DFT results

gas-phase reaction GaH3 + H2O → GaH2(OH) + H2
functional: r²SCAN-D4//PBE0-D3(BJ)
remark: not checked against measurements; the barrier from the reactants' complex may be much higher
ΔH‡ (298 K), one step, relative to separated reactants: 23.2 kJ mol⁻¹

the aqueous equilibrium [In(H2O)6]³⁺ + C3H6NO2⁻ ⇌ [In(C3H6NO2)(H2O)4]²⁺ + 2 H2O, ligand, in any protonation state: L-alaninate
functional: PBE0-D3(BJ)/SMD//B3LYP-D4 with no outer waters
remark: the same calculation in ωB97M-V/SMD missed its lab check; the method's mean absolute error on like measurements is 8.8 log units
log10 of the association constant at 25 °C: 20.2